Calculated properties

According to rSCAN, InSbTeSSe in Pm (remark: doubtful: it includes the strain energy of another functional's geometry) has an energy of mixing from InSbS2Se and InSbTe2Se in the P21/m structure of 58.01 meV/atom.